Within one-shot HSE06 on r²SCAN+rVV10 orbitals and geometries, a freestanding HfO₂ membrane with (1̄01) faces and 8 cation layers, derived from the monoclinic P21/c polymorph (with 1 H2O taken up on each face per 35 Å² cell) (remark: not checked against measurements) is found to have a relative energy ΔE taking the bulk m-phase (P21/c) and isolated H₂O at 0 K as zero of 169.9 meV per cation.
Within one-shot HSE06 on r²SCAN+rVV10 orbitals and geometries, a free-standing (-111) film of 5 cation layers cut from monoclinic (P21/c) ZrO2 (with 1 H2O taken up on each face per 44 Å² cell) (remark: not checked against measurements) is found to have a relative energy ΔE taking the bulk m-phase (P21/c) and isolated H₂O at 0 K as zero of 172.0 meV per cation.
a freestanding Hf₀.₅Zr₀.₅O₂ membrane with (011) faces and 8 cation layers, derived from the monoclinic P21/c polymorph (Hf and Zr in alternate planes, with 5 H2O taken up on each face per 38 Å² cell) was studied in LDA on r²SCAN+rVV10 geometries (remark: not checked against measurements), where its relative energy ΔE taking the bulk m-phase (P21/c) and isolated H₂O at 0 K as zero equals -429.2 meV per cation.